Simulation summary

one-shot HSE06 on r2SCAN+rVV10 orbitals and geometries gives a free-standing (-101) slab of monoclinic (P21/c) Hf0.5Zr0.5O2 with 8 cation layers (alternating Hf and Zr planes, 5 H2O adsorbed per 35 Å² cell on each surface) (remark: not checked against measurements; some molecules are loosely bound and turn easily; sensitive to the arrangement of H; the k-mesh can miss a band edge) an electron affinity from the bulk CBM, averaged over both surfaces of 1.56 eV.